| formula | space group | functional | lowest ω_opt(Γ) (< 0 if imaginary) [cm-1] |
|---|---|---|---|
| Ta2PdSi2 | Immm, no. 71 | r²SCAN | 76.95 |